crystal	case	functional	remark	result
OH-covered monoclinic HfO2(-111) (2.3 terminal OH nm⁻², 2.3 bridging OH nm⁻²)	band of the bend of OH bonded to two Hf (the highest in wavenumber of 3 such; one mode per cell) at the reacting site before the step O-H* + O-HfCl3* → (O)2HfCl2* + HCl (earlier: HfCl4 binds at O-H and loses Cl as HCl), 1.3 nm² surface cell	r²SCAN+rVV10	not checked against measurements	infrared intensity per cell for polarization perpendicular to the surface 0.9 km/mol
hydroxylated (101) face of α-cristobalite SiO2 with 4.9 OH nm⁻² present as single silanols	band of the symmetric C-H stretch of CH3 bonded to Si (3 modes per cell) at the reacting site before the step O-SiMe3* + [AlMe2(OiPr)]2 → O-Al2Me3(OiPr)2* + SiMe4 (earlier: SiMe3(NMe2) binds at O-H and loses NMe2 as HNMe2), 1.6 nm² surface cell	GGA-PBEsol	not checked against measurements	infrared intensity per cell for polarization perpendicular to the surface 1.6 km/mol
otherwise H-passivated Ge(001)-(2×1) surface	band of the wag of BH2 bonded to two Ge (one mode per cell) at the reacting site after the step B2H6(g) → BH3* + BH3(g) (at the two atoms of one dimer (bare Ge and bare Ge)), 2.6 nm² surface cell	rev-vdW-DF2	not checked against measurements; the product may have lower forms	infrared intensity per cell for polarization perpendicular to the surface 0.3 km/mol
InGaZnO4 (amorphous, surface OH: 6.9 nm⁻²)	band of the wag of CH2 bonded to C and Zn (mixed with the rock of CH3 bonded to C; one mode per cell) at the reacting site before the step O-H* + O-ZnEt* → (O)2Zn* + C2H6 (earlier: ZnEt2 binds at O-H and loses Et as C2H6), 1.2 nm² surface cell	GGA-PBEsol	not checked against measurements; one small patch, and a learned potential made the glass	infrared intensity per cell for polarization perpendicular to the surface 20 km/mol
Si(100)-(2×1), with one H on each dimer atom	band of the skeletal bend at N bonded to two C and Si (mixed with the motion of the slab's own bonds; one mode per cell) at the reacting site after the step Si-H* + Hf(NEtMe)4 → Si-NEtMe* + HfH(NEtMe)3, 1.2 nm² cell	GGA-PBEsol	not checked against measurements; the product may have lower forms; less sure, as it couples to atoms that were held	infrared intensity per cell for polarization perpendicular to the surface 0.4 km/mol
GaN(0001), with three Cl for every four top Ga atoms	band of the Ga-Cl stretch of Cl bonded to Ga (3 modes per cell), 1.0 nm² cell	GGA-PBEsol	not checked against measurements; the slab has an unscreened polarization field; less sure, as it couples to atoms that were held; rough, from few k-points	IR intensity per cell summed over both in-plane directions 16 km/mol
hydroxylated α-Al2O3(0001) with a bridging OH density of 15.3 nm⁻²	band of the symmetric Si-O stretch of O bonded to C and Si (the lower in wavenumber of 2 such; one mode per cell) at the reacting site after the step O-H* + SiPh(OMe)3 → O-SiPh(OMe)2* + MeOH, 1.4 nm² surface cell	GGA-PBEsol	not checked against measurements; the product may have lower forms; rough, from few k-points	IR intensity per cell summed over both in-plane directions 39 km/mol
bare Mo(110)	band of the symmetric N-H stretch of NH2 bonded to two Mo (2 modes per cell) at the reacting site after the step N2H4 → NH2* + NH2* (N2H4 dissociates at its N-N bond), 1.1 nm² cell	r²SCAN+rVV10	not checked against measurements; the product may have lower forms	infrared intensity per cell for polarization perpendicular to the surface 0.8 km/mol
β-Si3N4(0001) (NH2: 6.0 nm⁻², NH: 6.0 nm⁻²)	band of the rock of CH3 bonded to N (mixed with the antisymmetric N-C stretch of CH3 bonded to N; the lower in wavenumber of 2 such; 10 modes per cell) at the reacting site after the step N-H* + Hf(NMe2)4 → N-Hf(NMe2)3* + HNMe2, 1.5 nm² surface cell	GGA-PBEsol	not checked against measurements; the product may have lower forms; rough, from few k-points	IR intensity per cell summed over both in-plane directions 84 km/mol
clean Ru(0001)	band of the bend of OH bonded to three Ru (mixed with the antisymmetric Ru-O stretch of OH bonded to three Ru; 2 modes per cell) at the reacting site after the step H2O → OH* + H* (H2O dissociates at a bond to H), 1.0 nm² surface cell	rev-vdW-DF2	not checked against measurements; the product may have lower forms	infrared intensity per cell for polarization perpendicular to the surface 0.0 km/mol